First-principles data

Within GW (G₀W₀@PBE), In$_2$GaAlN$_4$ in P3m1 (at 12 GPa) is found to have a theoretical energy gap of 1.46 eV.